DFT results

Crystal & Symmetry & Case & Method & Remark & Highest optical phonon frequency at Γ [cm-1] \\
\hline
marcasite-type RuSb2 & - & +2% biaxial strain in the (001) plane & PET-OMat-S+D3(BJ) (machine-learned potential) & without LO-TO splitting & 232 \\
ordered Mg0.75Zn0.25O & P4/mmm, #123 & at 10 GPa & rigid-ion Morse (force field) & without LO-TO splitting & 704 \\
Rb2Sn2O5 & P4/mmm, #123 & - & optB88-vdW & without LO-TO splitting & 643 \\
ordered In0.25Ga0.75As & Amm2, #38 & - & DFT (PBEsol) & without LO-TO splitting & 253 \\